DFT results

Compound, Space group, Theory, Result
monoclinic Cs2NaInBr4, P2/m, DFT-PBEsol, electron effective mass 0.57 m_e
monoclinic VPt2Se4Te2, C2/m, rev-vdW-DF2, net spin moment 0.17 μB per atom